- PdInSn (P4$_2$/mmc): GGA-PBEsol resistivity at 300 K 9.8 μΩ cm
- La$_2$YNi$_2$ (Cmmm): GGA-PBEsol resistivity at 300 K 54.4 μΩ cm
- Hf$_2$TiAg (P4/mmm): GGA-PBEsol resistivity at 300 K 54.4 μΩ cm
- NbTaC2 (P4mm): GGA-PBEsol resistivity at 300 K 17.9 μΩ cm
- Ag$_3$Sn (I4/mmm): GGA-PBEsol resistivity at 300 K 9.2 μΩ cm [expt.: Ag3Sn (Cu3Ti type (oP8), Pmmn): resistivity 12.5 μΩ cm]
- BaRu$_2$AsP (I4mm): r²SCAN resistivity at 300 K 26.8 μΩ cm
- Ta$_2$NbSi$_2$ (P4/mbm): r²SCAN resistivity at 300 K 45.4 μΩ cm
- TiMoZn$_4$ (P4/mmm): GGA-PBEsol resistivity at 300 K 19.0 μΩ cm
- WPd$_2$ (Immm): r²SCAN (remark: doubtful) resistivity at 300 K 17.2 μΩ cm
- BaYPd$_2$Ga$_2$ (P$\bar{3}$m1): GGA-PBEsol resistivity at 300 K 40.4 μΩ cm
- YTiHfIr$_2$ (I$\bar{4}$m2), using the YTiNbIr$_2$ cell parameters: GGA-PBEsol resistivity at 300 K 44.5 μΩ cm
- RhIr$_2$Al$_3$ (P4/mmm): GGA-PBEsol resistivity at 300 K 5.0 μΩ cm
- YScAs (P4/nmm): GGA-PBEsol resistivity at 300 K 40.7 μΩ cm
- bcc wolfram: GGA-PBEsol resistivity at 300 K 5.1 μΩ cm [expt.: resistivity 5.5 μΩ cm (293 K)]
- NbZr$_3$C$_4$ (Pmmm): r²SCAN resistivity at 300 K 23.4 μΩ cm
- LaRuRh$_2$B (P4/mmm): GGA-PBEsol resistivity at 300 K 18.9 μΩ cm
- LaCuGa (Imm2), on the lattice of LaPdGa: r²SCAN resistivity at 300 K 66.8 μΩ cm
- AgAl$_7$ (P4/mmm): GGA-PBEsol resistivity at 300 K 5.3 μΩ cm
- CaHf2Ir2 (I4/mmm): r²SCAN resistivity at 300 K 29.3 μΩ cm
- WVN (C2/m): GGA-PBEsol resistivity at 300 K 39.0 μΩ cm
- IrCuAl$_2$ (P$\bar{6}$m2): GGA-PBEsol resistivity at 300 K 17.4 μΩ cm
- ScRhAu$_2$ (I4/mmm): r²SCAN resistivity at 300 K 15.9 μΩ cm
- TiWCu (P4/nmm), +2.4% equibiaxial strain in (110): GGA-PBEsol resistivity at 300 K 14.8 μΩ cm
- CaZrSb (P4/nmm): GGA-PBEsol resistivity at 300 K 22.7 μΩ cm
- Mg$_6$SiAl (P4/mmm): GGA-PBEsol resistivity at 300 K 9.0 μΩ cm
- YV$_2$Ge$_2$ (I4/mmm): r²SCAN resistivity at 300 K 25.9 μΩ cm
- TaNb$_2$Ti$_2$N$_5$ (P3m1), using the TaNb$_2$V$_2$N$_5$ cell parameters: r²SCAN resistivity at 300 K 48.9 μΩ cm
- ZrNi$_4$In (F$\bar{4}$3m): GGA-PBEsol resistivity at 300 K 46.2 μΩ cm
- TaNi$_2$Ga (P4/mmm): r²SCAN resistivity at 300 K 13.7 μΩ cm
- TaNiSi (F$\bar{4}$3m), pressurized to 5 GPa: r²SCAN (remark: doubtful) resistivity at 300 K 71.3 μΩ cm
- RhPt (P4/nmm): r²SCAN resistivity at 300 K 8.4 μΩ cm
- Zr4SiC2P (P-6m2): r²SCAN resistivity at 300 K 46.7 μΩ cm